DFT results

Within DFT (r2SCAN), Ba2ErRuO6 [Fm-3m, no. 225] is found to have a root-mean-square displacement of Ba along one axis at 0 K of 0.037 Å, a root-mean-square displacement of Er along one axis at 0 K of 0.028 Å, a root-mean-square displacement of Ru along one axis at 0 K of 0.028 Å and a root-mean-square displacement of O along one axis at 0 K of 0.060 Å. Bi2WO4(TeO3)2 [C2/c] was studied in r²SCAN+rVV10, where its root-mean-square displacement of Bi along one axis at 0 K equals 0.032 Å, its root-mean-square displacement of W along one axis at 0 K equals 0.029 Å, its root-mean-square displacement of Te along one axis at 0 K equals 0.033 Å and its root-mean-square displacement of O along one axis at 0 K equals 0.061 Å. Within DFT (r2SCAN), Na2MgSiO4 [Pna2_1, no. 33] is found to have a root-mean-square displacement of Na along one axis at 0 K of 0.067 Å, a root-mean-square displacement of Mg along one axis at 0 K of 0.050 Å, a root-mean-square displacement of Si along one axis at 0 K of 0.043 Å and a root-mean-square displacement of O along one axis at 0 K of 0.060 Å. InSnSe [P-3m1] was studied in r²SCAN+rVV10, where its root-mean-square displacement of In along one axis at 0 K equals 0.046 Å, its root-mean-square displacement of Sn along one axis at 0 K equals 0.049 Å and its root-mean-square displacement of Se along one axis at 0 K equals 0.049 Å. Within r²SCAN+U, ScZrV2O6 [P1, no. 1] is found to have a root-mean-square displacement of Sc along one axis at 0 K of 0.040 Å, a root-mean-square displacement of Zr along one axis at 0 K of 0.033 Å, a root-mean-square displacement of V along one axis at 0 K of 0.038 Å and a root-mean-square displacement of O along one axis at 0 K of 0.053 Å. LiSrFeF6 [P21/c] was studied in r²SCAN+U, where its root-mean-square displacement of Li along one axis at 0 K equals 0.090 Å, its root-mean-square displacement of Sr along one axis at 0 K equals 0.042 Å, its root-mean-square displacement of Fe along one axis at 0 K equals 0.042 Å and its root-mean-square displacement of F along one axis at 0 K equals 0.067 Å. YMn8Fe4 [Cm, no. 8] was studied in DFT (r2SCAN), where its root-mean-square displacement of Y along one axis at 0 K equals 0.039 Å, its root-mean-square displacement of Mn along one axis at 0 K equals 0.043 Å and its root-mean-square displacement of Fe along one axis at 0 K equals 0.041 Å. Ca3Cu2O4Br2 [I4/mmm] was studied in r²SCAN+rVV10, where its root-mean-square displacement of Ca along one axis at 0 K equals 0.049 Å, its root-mean-square displacement of Cu along one axis at 0 K equals 0.039 Å, its root-mean-square displacement of O along one axis at 0 K equals 0.059 Å and its root-mean-square displacement of Br along one axis at 0 K equals 0.047 Å. GdFeO3-type BiRhO3 was studied in DFT (r2SCAN), where its root-mean-square displacement of Bi along one axis at 0 K equals 0.032 Å, its root-mean-square displacement of Rh along one axis at 0 K equals 0.030 Å and its root-mean-square displacement of O along one axis at 0 K equals 0.059 Å. cadmium monoxide [R3m, no. 160] was studied in DFT (r2SCAN), where its root-mean-square displacement of Cd along one axis at 0 K equals 0.044 Å and its root-mean-square displacement of O along one axis at 0 K equals 0.060 Å. Within DFT (r2SCAN), CuCdVO4 [Cmcm] is found to have a root-mean-square displacement of Cu along one axis at 0 K of 0.060 Å, a root-mean-square displacement of Cd along one axis at 0 K of 0.039 Å, a root-mean-square displacement of V along one axis at 0 K of 0.039 Å and a root-mean-square displacement of O along one axis at 0 K of 0.062 Å. Within r²SCAN+U, BiCoIrO6 [P42nm] is found to have a root-mean-square displacement of Bi along one axis at 0 K of 0.027 Å, a root-mean-square displacement of Co along one axis at 0 K of 0.039 Å, a root-mean-square displacement of Ir along one axis at 0 K of 0.025 Å and a root-mean-square displacement of O along one axis at 0 K of 0.056 Å. Sr6BiAl(BO3)6 [R-3, no. 148] was studied in DFT (r2SCAN), where its root-mean-square displacement of Sr along one axis at 0 K equals 0.041 Å, its root-mean-square displacement of Bi along one axis at 0 K equals 0.031 Å, its root-mean-square displacement of Al along one axis at 0 K equals 0.044 Å, its root-mean-square displacement of B along one axis at 0 K equals 0.053 Å and its root-mean-square displacement of O along one axis at 0 K equals 0.060 Å. AcTiAsO2 [Cmcm, no. 63] was studied in DFT (r2SCAN), where its root-mean-square displacement of Ac along one axis at 0 K equals 0.028 Å, its root-mean-square displacement of Ti along one axis at 0 K equals 0.049 Å, its root-mean-square displacement of As along one axis at 0 K equals 0.039 Å and its root-mean-square displacement of O along one axis at 0 K equals 0.056 Å. Ba7Cl2F12 [P-6, no. 174] was studied in DFT (r2SCAN), where its root-mean-square displacement of Ba along one axis at 0 K equals 0.038 Å, its root-mean-square displacement of Cl along one axis at 0 K equals 0.061 Å and its root-mean-square displacement of F along one axis at 0 K equals 0.069 Å. β-beryllium dihydroxide was studied in DFT (r2SCAN), where its root-mean-square displacement of Be along one axis at 0 K equals 0.061 Å, its root-mean-square displacement of O along one axis at 0 K equals 0.059 Å and its root-mean-square displacement of H along one axis at 0 K equals 0.128 Å. Within r²SCAN+rVV10, Rb2MnP2S6 [P21/c] is found to have a root-mean-square displacement of Rb along one axis at 0 K of 0.061 Å, a root-mean-square displacement of Mn along one axis at 0 K of 0.056 Å, a root-mean-square displacement of P along one axis at 0 K of 0.049 Å and a root-mean-square displacement of S along one axis at 0 K of 0.061 Å. Pb2(BO3)Br [P321, no. 150] was studied in DFT (r2SCAN), where its root-mean-square displacement of Pb along one axis at 0 K equals 0.037 Å, its root-mean-square displacement of B along one axis at 0 K equals 0.057 Å, its root-mean-square displacement of O along one axis at 0 K equals 0.065 Å and its root-mean-square displacement of Br along one axis at 0 K equals 0.060 Å. MnAlO3 [P-1, no. 2] was studied in r²SCAN+U, where its root-mean-square displacement of Mn along one axis at 0 K equals 0.037 Å, its root-mean-square displacement of Al along one axis at 0 K equals 0.042 Å and its root-mean-square displacement of O along one axis at 0 K equals 0.050 Å. BaAgBiSe3 [P21/m] was studied in r²SCAN+rVV10, where its root-mean-square displacement of Ag along one axis at 0 K equals 0.050 Å, its root-mean-square displacement of Ba along one axis at 0 K equals 0.042 Å, its root-mean-square displacement of Bi along one axis at 0 K equals 0.038 Å and its root-mean-square displacement of Se along one axis at 0 K equals 0.045 Å. ScMnSi [P-62m, no. 189] was studied in DFT (r2SCAN), where its root-mean-square displacement of Sc along one axis at 0 K equals 0.045 Å, its root-mean-square displacement of Mn along one axis at 0 K equals 0.043 Å and its root-mean-square displacement of Si along one axis at 0 K equals 0.049 Å. BaNi2Al9 [P6/mmm] was studied in DFT (r2SCAN), where its root-mean-square displacement of Ba along one axis at 0 K equals 0.042 Å, its root-mean-square displacement of Ni along one axis at 0 K equals 0.040 Å and its root-mean-square displacement of Al along one axis at 0 K equals 0.055 Å. Co6GaAl5 [Cmmm, no. 65] was studied in DFT (r2SCAN), where its root-mean-square displacement of Co along one axis at 0 K equals 0.037 Å, its root-mean-square displacement of Ga along one axis at 0 K equals 0.036 Å and its root-mean-square displacement of Al along one axis at 0 K equals 0.045 Å. manganese fluosilicate [R-3, no. 148] was studied in r²SCAN+U, where its root-mean-square displacement of Mn along one axis at 0 K equals 0.046 Å, its root-mean-square displacement of Si along one axis at 0 K equals 0.043 Å and its root-mean-square displacement of F along one axis at 0 K equals 0.063 Å.